When an O atom (bonded to 3 Ga at 1.85 to 1.89 Å) in amorphous In-Ga oxide (In:Ga = 1:5) (defect-free, quenched sample 2) is calculated with HSE06 on r²SCAN geometries (remark: such values missed their lab check; a learned potential made the glass), the ¹⁷O quadrupole coupling C_Q (eQV_zz/h) is 4.78 MHz.

We ran HISS on an In vacancy plus 3 extra H atoms near the interface between (001)-oriented bixbyite In2O3 and an amorphous Al2O3 overlayer (3.7 Å into the bixbyite In2O3 from interface 1) (remark: one site in one model; shallow levels aren't counted) and found that its energetically favoured defect charge with the Fermi level at the VB edge of bixbyite-type In2O3 is 1 e and its most stable charge state for E_F at the bixbyite In2O3 CBM is 0.00 e.

When non-polar orthorhombic (Pbcn) HfO2 with La on 12.5% of the cation sites and F on 6.25% of the anion sites (stress-free, one quasi-random Hf28La4O60F4 cell) is calculated with r²SCAN (remark: not checked against measurements), the shortest axis of the pseudocubic unit cell is 5.006 Å, the intermediate axis length of the pseudocubic unit cell is 5.282 Å and the largest of the three pseudocubic cell lengths is 5.748 Å.

We ran LAK on r²SCAN geometries on heavily indium-doped β-Ga2O3 (C2/m) with dopants occupying 8.33% of the gallium sites (3.2×10²¹ atoms/cm³) (periodic array of neutral dopants, site beside 6 O, at the undoped r2SCAN lattice, no spin-orbit coupling) (remark: the same calculation in HSE06 missed its lab check) and found that its calculated ΔE_g on doping (host-like band edges) is 0.062 eV.